Computed values

Crystal	Case	Functional	Remark	Lowest segregation energy relative to the same kind of site in bulk NiSi (negative if bound) [eV]
F_i at the (011) twin boundary in NiSi (MnP structure)	1.51 solutes per nm² of boundary	RPBE	not checked against measurements	-0.47